Simulation summary

AgCuAl₂O₄ (P6̄m2)
functional: PBEsol+D3(BJ)
remark: doubtful
hole eff. mass (directional harmonic avg.): 1.945 m_0

InGaSSe (C2/m)
functional: rVV10
hole eff. mass (directional harmonic avg.): 0.414 m_0
G_VRH: 14.59 GPa
Hill-averaged Young's modulus: 36.99 GPa
VRH Poisson's ratio: 0.268